First-principles data

Q: What does r2SCAN meta-GGA give for AlKSbH in R3m, #160?
A: The calculated electronic band gap is 2.04 eV.

Q: What does HSE06 hybrid DFT give for GaPt₃Ba₂ in Pmm2, #25?
A: The calculated electronic band gap is 0.00 eV.